r²SCAN molecular dynamics gives the recoil ejection of OH from the surface of amorphous HfO2 bearing 6.7 surface OH per nm² (T = 0 K, supercell area 1.19 nm², one trajectory following a 8.147 eV outward normal recoil of the whole OH species, with its O atom 1.41 Å deeper than the topmost atom and 2 O–Hf bonds to the surface) (remark: a learned potential made the glass) a force pulling the OH back (at 59.66 fs) of 0.23 eV/Å, a force pulling the OH back (at 71.66 fs) of 0.22 eV/Å and a force pulling the OH back (at 83.66 fs) of 0.24 eV/Å.